Computed values

crystal	symmetry	method	remark	m_e* [m_0]
HfTi2C3 (hafnium titanium carbide)	P3m1	r²SCAN	-	0.56
AlB5Sb5As	Pm	GGA-PBEsol	-	0.34
Sc2In2YN5 (scandium indium yttrium nitride)	C2/m	GGA-PBEsol	-	0.48
Sr6Te3S2Se	C2	HSE06	doubtful	0.38